RbLiHfS3 (Cmcm) | DFT-r2SCAN | m_e* 0.58 mₑ